ordered Zr₀.₆Ti₀.₄S₂ [C2/m], 2D sheet, 1 ML by HSE06+D3(BJ) => conduction band minimum below the vacuum level 5.38 eV
ZrSi₂ [C2/c], point defect Mn_Zr, site fraction 1/10 by HSE12s => mean density of states in a window of roughly ±0.4 eV centred on E_F 0.176 states/eV per atom, spin polarization near E_F 4.25 %, total magnetization of the cell 4.511 Bohr magnetons, largest atomic spin magnetic moment 4.320 Bohr magnetons
(001) ordered Sn₀.₂₅Ge₀.₇₅ surface [Cmcm], H-terminated 6.3 Å slab by r2SCAN+SOC => calculated energy band gap 1.33 eV
Ti₂TaB₆ [P3̄1m], neutral point defect v_B, 27-atom host supercell by DFT-LDA => mean density of states in a window of roughly ±0.4 eV centred on E_F 0.165 states/eV per atom